Calculated properties

We ran r2SCAN meta-GGA on orthorhombic BDyPRu₂ (space group Cmcm, No. 63) and found that its net spin moment is 1.0 μB per atom.